LDA predicts that Ca2PdAu (#65) has an average volume per atom of 21.0 Å³/atom. PET-OMat-S (machine-learned potential) predicts that Mo2RhNi (#123) has an average volume per atom of 14.0 Å³/atom.